When CrOCl [Pmmn, No. 59] is calculated with r2SCAN+U+rVV10, the max. phonon frequency is 689 cm-1, the highest LO phonon frequency at Γ is 660 cm-1, the first moment of the normalized phonon density of states is 335 cm-1, the first-moment Debye temperature is 644 K, the largest gap in the vibrational density of states (VDOS) is 0 cm-1 and the zero-point energy is 62.4 meV/atom.

When Rb₃(CO₃)F [R3̄c, No. 167] is calculated with r2SCAN, the max. phonon frequency is 1440 cm-1, the highest LO phonon frequency at Γ is 1440 cm-1, the first moment of the normalized phonon density of states is 343 cm-1, the first-moment Debye temperature is 657 K, the largest gap in the vibrational density of states (VDOS) is 413 cm-1 and the zero-point energy is 63.7 meV/atom.

When Ba₃CoNb₂O₉ [P3̄m1, No. 164] is calculated with r2SCAN+U, the max. phonon frequency is 797 cm-1, the highest LO phonon frequency at Γ is 786 cm-1, the first moment of the normalized phonon density of states is 300 cm-1, the first-moment Debye temperature is 575 K, the largest gap in the vibrational density of states (VDOS) is 66 cm-1 and the zero-point energy is 55.8 meV/atom.

When Ba3AlS4Br [Pnma] is calculated with r2SCAN+rVV10, the max. phonon frequency is 517 cm-1, the highest LO phonon frequency at Γ is 517 cm-1, the first moment of the normalized phonon density of states is 171 cm-1, the first-moment Debye temperature is 328 K, the largest gap in the vibrational density of states (VDOS) is 130 cm-1 and the zero-point energy is 31.8 meV/atom.

We ran r2SCAN+U on MgCoTeO₆ [P3̄1c, No. 163] and found that its max. phonon frequency is 729 cm-1, its highest LO phonon frequency at Γ is 726 cm-1, its first moment of the normalized phonon density of states is 421 cm-1, its first-moment Debye temperature is 807 K, its largest gap in the vibrational density of states (VDOS) is 16 cm-1 and its zero-point energy is 78.3 meV/atom.

When Zr₃Zn₃C [Fd3̄m, No. 227] is calculated with r2SCAN, the max. phonon frequency is 563 cm-1, the first moment of the normalized phonon density of states is 207 cm-1, the first-moment Debye temperature is 398 K, the largest gap in the vibrational density of states (VDOS) is 221 cm-1, the zero-point energy is 38.6 meV/atom and the heat capacity per unit mass at constant volume and 298 K is 0.327 kJ/(kg K).

When Heusler Ru₂ZrSn is calculated with r2SCAN (remark: may be too low, without LO-TO splitting), the max. phonon frequency is 279 cm-1.

We ran r2SCAN on calcium ferrite-type CaAl2O4 [Pnma] and found that its max. phonon frequency is 812 cm-1, its highest LO phonon frequency at Γ is 812 cm-1, its first moment of the normalized phonon density of states is 441 cm-1, its first-moment Debye temperature is 846 K, its largest gap in the vibrational density of states (VDOS) is 0 cm-1 and its zero-point energy is 82.0 meV/atom.